First-principles data

## AgGaTe2 (space group I-42d)
B1WC results
calculated band gap: 1.24 eV
measured: band gap 1.32 eV (chalcopyrite, 300 K)

## Be₂SiCN₄ (space group No. 24)
HSE06 hybrid DFT results
calculated band gap: 5.03 eV

## CaRh₂GeP (space group No. 107)
BEEF-vdW results
calculated band gap: 0.00 eV

## As₂SSe₂ (space group No. 166)
B1WC results
calculated band gap: 1.02 eV
measured: As2SSe2 (amorphous): optical gap 1.62 eV (298 K, glass; edge at 15% transmission, 0.178 cm thick (absorption about 8 cm-1), optical transmission)

## Ta₂AsPO₁₀ (space group No. 115)
r²SCAN+D3(BJ) results
calculated band gap: 4.10 eV

## Co2AlSi2 (space group P-3m1), -0.75% biaxial strain in the (10-10) plane
HSE06 hybrid DFT results
calculated band gap: 0.00 eV

## ZrTiSi2 (space group Pmn21)
HISS results
calculated band gap: 0.00 eV

## half-Heusler MgPtSb
GW (G0W0@PBE) results
calculated band gap: 0.00 eV

## BeZnSnPbSb₄ (space group No. 82)
HISS results
remark: doubtful
calculated band gap: 0.29 eV

## Au2InCuSb2 (space group R3m)
HSE06 hybrid DFT results
calculated band gap: 0.00 eV

## Pt₂Au₃ (space group No. 166)
HSEsol results
calculated band gap: 0.00 eV

## SrBi₂O₄ (space group No. 12), +1% uniaxial strain along [001]
RS-DDH+SOC results
calculated band gap: 4.10 eV